{"formula": "clean (110) facet of Mo", "case": "reaction CHO2* → CHO* + O* at a full inhibitor layer of HCOOH (bound by HCOOH → CHO2* + ½ H2; 7.2 per nm²), A = 1.54 nm² per cell", "xc": "optB88-vdW//r2SCAN+rVV10", "remark": "r2SCAN+rVV10 missed its lab check on layers' densities and losses; the products may lie far above their lowest places", "reaction energy with products adsorbed [eV]": 1.57}
{"formula": "amorphous Si3N4 with 4.3 NH2 and 4.3 NH per nm²", "case": "etch step (*N)2(*NH)Si(NH2) + HF(g) + HF(g) → (*N)(*NH)SiF(NH2) + *NH + HF(g) (HF breaking the Si-N back bond (to *N), with a second HF as the proton's relay), at the Si that starts bonded to N at 1.71, N at 1.71, N at 1.81 and N at 1.85 Å, whose 1.81 Å bond breaks, 1.16 nm² cell", "xc": "rev-vdW-DF2//r2SCAN+rVV10", "remark": "not checked against measurements; one patch of a glass that a learned potential made; one site of one small amorphous model; the surface is metastable, as it has a lower form", "ΔE on going from isolated reactants to isolated products at the preferred site among those tested [eV]": -1.97}
{"formula": "C2H4* → CH2CH* + H* on Ru(0001) precovered with 9.8 CH/nm²", "case": "in-plane cell area 1.02 nm²", "xc": "rev-vdW-DF2", "remark": "not checked against measurements", "reaction energy at infinite separation of the adsorbed species [eV]": -0.28}
{"formula": "CCCHCHCHO(ads) → CCCHCCHO(ads) + H(ads) on the Cu(111) surface", "xc": "rev-vdW-DF2", "remark": "not checked against measurements", "reaction energy at infinite separation of the adsorbed species [eV]": 0.36}